According to PBEsol, the (11-20) face of trigonal Rh3Mn2Ge [#164] (4.2 Å film) has a density of states N(E) averaged over approximately EF ± 0.2 eV of 0.889 states/eV per atom, a spin polarization near the Fermi level of 45.45 % and a maximum site-projected spin moment of 3.799 μ_B.
According to HSE06, rhombohedral Al3GaInSb5 [#160] has an E_form of -0.25 eV/atom.
According to HSE06, a neutral Te vacancy (next to 2 Ti and 1 Zr) in a sheet of Ti2ZrMoTe8 (24-atom cell) (remark: not the ground state) has a total spin moment per cell of 5.949 μ_B and a maximum site-projected spin moment of 2.257 μ_B.
At the PBEsol level, cubic GeC2N4 [#224] (remark: doubtful: the cell is unstable against strain in DFT) shows an elastic tensor component C11 of 86.09 GPa, an elastic tensor component C12 of 100.4 GPa and an elastic tensor component C44 of -18.96 GPa.
According to HSE06, the (11-20) face of rhombohedral Al3Cu [#166] (7.0 Å film) has a workfunction of 4.20 eV.
At the vdW-DF-cx level, the (100) face of monoclinic Zn2SiF8 [#12] (8.7 Å film) (remark: doubtful: it includes the strain energy of another functional's geometry) shows an E_surf of 0.62 J m⁻².
At the PBEsol level, cubic ZnBe3Te4 [#215] shows an aggregate compressional wave velocity VP of 4.434 km s⁻¹, a transverse wave speed cT in a polycrystalline solid of 2.565 km s⁻¹ and a Debye characteristic temperature from elastic data of 295.9 K.
At the r²SCAN+D3(BJ)-ATM level, the (101) face of tetragonal ZnAuCa4 [#123] (10.5 Å film) shows an E_surf of 0.95 J m⁻².
At the HSE06 level, a (010) slab of MnB4 (about 11 Å thick) (remark: doubtful) shows a density of states N(E) averaged over approximately EF ± 0.2 eV of 0.103 states/eV per atom.
At the r2SCAN level, rhombohedral AlScTe3 [#148] shows a density ρ of 5.269 g/cm^3, a mean NN distance of 2.843 Å, a lattice constant a of 7.122 Å, a lattice constant c of 19.57 Å, a mean separation ⟨d⟩ between scandium and its 6 closest neighbors of 2.930 Å and a mean separation ⟨d⟩ between aluminum and its 6 closest neighbors of 2.828 Å.
According to PBEsol, the (100) face of stannite HgCu2SiTe4 [#121] (9.1 Å film) has an E_surf of 0.55 J m⁻².
According to HSE06, tetragonal Ti2GeO6 [#136] has an E_form of -2.67 eV/atom.
At the PBEsol level, monoclinic Zn6S2Se3Te [#8] shows a calculated largest spacing between adjacent energy levels near the Fermi level of 1.070 eV and a calculated E_LUMO − E_HOMO of 1.070 eV.
According to SevenNet-0+D3(BJ) (machine-learned potential), monoclinic CdSr2TeO6 [#12] has a Hill shear modulus of 32.33 GPa, a Hill-averaged Young's modulus of 88.62 GPa, a Voigt-Reuss-Hill Poisson ratio ν_VRH of 0.370, an aggregate compressional wave velocity VP of 5.084 km s⁻¹, a transverse wave speed cT in a polycrystalline solid of 2.306 km s⁻¹ and a Debye characteristic temperature from elastic data of 321.4 K.
At the HSE12s level, tetragonal In3HfSc2 [#123] shows a density of states N(E) averaged over approximately EF ± 0.2 eV of 0.727 states/eV per atom.
At the r²SCAN+SOC level, the (10-10) surface of Pt5Al [P-62m] (16.6 Å film) shows a workfunction of 5.28 eV.
According to rev-vdW-DF2, trigonal Zr3S3Se2Te [#156] (remark: doubtful) has a density of states N(E) averaged over approximately EF ± 0.4 eV of 0.240 states/eV per atom.
At the TASK level, a (100) slab of Al2BP3 (about 7 Å thick (on the ordered crystal's own axes), with N for the outermost P) shows an electron affinity χ of 3.55 eV.
At the r2SCAN level, a neutral vacant In site (Va_In) (site 1 of 2) in rhombohedral Al3GaIn2N6 [#146] (48-atom cell) shows a total spin moment per cell of 3 μ_B and a maximum site-projected spin moment of 0.556 μ_B.
According to LDA, a substitutional As impurity at the Se site (As_Se) in trigonal BeSe [#164] (1 in 18) (remark: doubtful) has a total spin moment per cell of 0.000 μ_B and a maximum site-projected spin moment of 0.000 μ_B.
According to r2SCAN, a substitutional Zn impurity at the Cu site (Zn_Cu) in tetragonal TiCu2Rb2S4 [#132] (1 in 8) has a lattice constant a of 5.601 Å, a lattice constant c of 13.34 Å, a ⟨dNN⟩ (dopant site, 4-fold coordination) of 2.381 Å and an atomic volume change ΔΩ/Ω0 of 0.747 %.
According to r2SCAN, the (101) face of tetragonal InAg2Y3 [#123] (10.3 Å film) has a density of states N(E) averaged over approximately EF ± 0.2 eV of 0.985 states/eV per atom.
According to optB88-vdW, a (10-10) film of Mg3Y3Zn2Al (about 13 Å thick (on the ordered crystal's own axes), with La for the outermost Y) has a density of states N(E) averaged over approximately EF ± 0.2 eV of 0.604 states/eV per atom.
According to mTASK, a substitutional Rh impurity at the Hf site (Rh_Hf) in tetragonal HfO2 (1 in 8) has a total spin moment per cell of 1.002 μ_B and a maximum site-projected spin moment of 0.759 μ_B.